Simulation summary

crystal; case; method; remark; result
amorphous SiO2 with 4.1 × 10¹⁴ OH groups/cm²; reaction O-H* + Zr(NMe2)4 → O-Zr(NMe2)3* + HNMe2 (first ligand exchange), 1.45 nm² supercell; RPBE//r2SCAN+rVV10; "not checked against measurements; one patch of a glass that a learned potential made"; "adsorption energy before reaction (negative if bound) 0.92 eV; reaction energy (from the separated reactants to the separated products, at the best site found) -1.11 eV"
Si(100)-2×1 with the dangling bond of every dimer atom saturated by one I; etch step (*Si)2(*SiI)SiI + HCl(g) → (*Si)2SiICl + *SiHI (HCl breaking the Si-Si dimer bond), 1.18 nm² surface cell; RPBE//r2SCAN+rVV10; "not checked against measurements; includes the strain of a crowded layer"; "adsorption energy before reaction (negative if bound) 0.00 eV; reaction energy (from the separated reactants to the product) 2.01 eV"